First-principles data

amorphous InGaZnO4 quenched at 3 K/ps, O atom (neighbours Ga at 1.86 Å (which has 4 O), Ga at 1.98 Å (5 O), In at 2.23 Å (5 O), In at 2.26 Å (5 O); 2.31 Å from the defect) at an O vacancy holding one H (charge +1; as H on metal; the missing O was bonded to 3 In; nearest metals In at 1.9 Å, In at 2.2 Å, In at 2.3 Å, Ga at 2.9 Å and Ga at 3.5 Å) by r2SCAN ΔSCF (remark: not checked against measurements; a learned potential made the glass; without the cell's charged background, about 0.2 eV higher per unit of positive charge) => core-level O 1s binding-energy shift (relative to its element's mean in the defect-free film) 0.53 eV